r²SCAN predicts that Au₈Ga₃ (Cmmm, No. 65) has an unscreened intraband plasma energy of 6.78 eV, a lowest principal unscreened plasma frequency of 6.43 eV, a Q_LSP (−ε′/ε″) at 633 nm of 2.0, a solar absorptance of an opaque sample of 18 %, a visible light transmission (VLT) through a 10 nm film of 34 % and a hyperbolic bandwidth of 0.00 eV.

r²SCAN predicts that Rh₃Si₂ (P-3m1, No. 164) has a B0 of 226 GPa.

r²SCAN predicts that Sc₃OsC₄ (C2/m, No. 12) has a 11 component of the elastic stiffness tensor in Voigt notation of 403 GPa, a 12 component of the elastic stiffness tensor in Voigt notation of 147 GPa, a 13 component of the elastic stiffness tensor in Voigt notation of 89.3 GPa, a 22 component of the elastic stiffness tensor in Voigt notation of 442 GPa, a 23 component of the elastic stiffness tensor in Voigt notation of 135 GPa and a 33 component of the elastic stiffness tensor in Voigt notation of 289 GPa.

HSE predicts that Tl3POS3 (P63) has a computed min. direct gap of 2.92 eV, a computed SOC-corrected band gap of 2.40 eV and a computed SOC-corrected minimum direct gap of 2.75 eV.